DFT results

Q: What does HSE06 give for orthorhombic CaZr2TeO8 [No. 65] (biaxially strained by -1.5% in the (001) plane)?
A: The a is 6.642 Å, the b lattice parameter is 6.773 Å, the length of lattice vector c is 6.653 Å, the ρ is 5.306 g/cm3, the average nearest-neighbour interatomic distance is 1.971 Å and the smallest first-neighbour distance of tellurium is 1.901 Å.

Q: What does HLE16 give for monoclinic Ta2S5 [No. 15]?
A: The calculated energy band gap is 0.56 eV.

Task: estimate the HSE06 result for tetragonal Ag2TeI4 [No. 87].
Answer: atomic volume 39.8 Å^3/atom

Task: estimate the LDA result for In5NP2As2 [R3m] (remark: doubtful: it includes the strain energy of another functional's geometry).
Answer: enthalpy of formation -0.07 eV per atom

Q: What does HSE06 give for tetragonal ZrTiTa2Nb4Ge4 [No. 107]?
A: The average DOS within approximately ±0.4 eV of the Fermi level is 0.319 states/eV per atom and the alloy formation enthalpy from the P4mm parent compounds TiTaNb2Ge2 and ZrTaNb2Ge2 is 6.667 meV per atom.

Q: What does SevenNet-l3i5 (machine-learned potential) give for tetragonal Sc6Co3RuNi2 [No. 107]?
A: The enthalpy of formation is -0.49 eV per atom.

Task: estimate the r2SCAN+D3(BJ) result for monoclinic As4Se3SBr4 [No. 8].
Answer: atomic volume 26.4 Å^3/atom

Task: estimate the PBE0-1/3 result for tetragonal Ba2Zn2AsSbF2 [No. 99] (uniaxial [100] strain of -1.5%).
Answer: calculated energy band gap 1.69 eV

Task: estimate the HSE06 result for tetragonal IrCu2Al [No. 139].
Answer: average DOS within approximately ±0.2 eV of the Fermi level 0.363 states/eV per atom and average electron speed at the Fermi level 7.289 10⁵ m/s

Q: What does r2SCAN+rVV10 give for trigonal Ta2Mo2S7Se [No. 156]?
A: The average DOS within approximately ±0.4 eV of the Fermi level is 0.463 states/eV per atom.

Q: What does r2SCAN give for monoclinic AsSeBr [No. 11] (remark: doubtful: it includes the strain energy of another functional's geometry)?
A: The enthalpy of formation is -0.35 eV per atom.

Q: What does r2SCAN+SOC give for tetragonal Hf2Mo2C3 [No. 139]?
A: The atomic volume is 12.6 Å^3/atom.

Task: estimate the DD-RSH-CAM result for triclinic AlPOTeSe2 [No. 1].
Answer: calculated direct gap Eg,dir 2.743 eV

Task: estimate the r2SCAN result for tetragonal AgY2AsTe2 [No. 119] (in the AgIn2AsTe2 lattice).
Answer: lowest optical-branch frequency at the BZ center (negative for an imaginary mode) -30.02 cm⁻¹

Task: estimate the HSE06 result for Ac2Lu2Te5S [Cm].
Answer: calculated direct gap Eg,dir 1.340 eV

Task: estimate the evGW0@PBEsol result for triclinic LiAgZnSiSe3Te [No. 1].
Answer: calculated energy band gap 1.86 eV